DFT results

Formula; Symmetry; Theory; Result
Bi₃Sr₄; I-43d; r2SCAN+rVV10; "density 6.29 g/cm³; energy above competing phases 22 meV/atom; cohesive energy 3.30 eV/atom; states at Fermi level 0.81 per eV per atom"
Zn₄TeO₇; F-43m; DFT-r2SCAN; "density 5.31 g/cm³; energy above competing phases 123 meV/atom; cohesive energy 3.71 eV/atom"
BaRbSb; Pnma; DFT-r2SCAN; "density 4.36 g/cm³; energy above competing phases 81 meV/atom; cohesive energy 2.70 eV/atom"
Co6AlGe; P4/mmm; DFT-r2SCAN; "density 8.32 g/cm³; energy above competing phases 27 meV/atom; cohesive energy 4.61 eV/atom; states at Fermi level 0.39 per eV per atom"